[PBEsol] C2GeSi9 (P3m1): lowest optical phonon frequency at Γ (imaginary shown as negative) = 64.13 cm⁻¹
[AM05] Ta2W3V4 (P-3m1): density of states within about 0.2 eV of the Fermi energy = 1.090 states/eV per atom
[SevenNet-0 (machine-learned potential)] Ag2Ti2ScIn (I4mm): isotropic shear modulus μ (Hill approximation) = 17.74 GPa, Young's modulus (Voigt–Reuss–Hill average) = 49.93 GPa, maximum zone-centre phonon frequency ω_max of the modelled cell = 234.0 cm⁻¹, VRH Poisson's ratio = 0.407, polycrystalline longitudinal sound velocity = 4.104 km s⁻¹, S-wave velocity of the polycrystalline material = 1.623 km s⁻¹
[r2SCAN] Pb3MgSe2Te2 (R3m), +2% biaxial strain in the (10-10) plane: average volume per atom = 30.6 Å3/atom